crystal & system & method & theoretical band gap [eV] \\
\hline
AgLi & slab cut parallel to the (110) plane, thickness ≈ 11 Å, Y substituted for the outermost Li & r²SCAN & 0.00 \\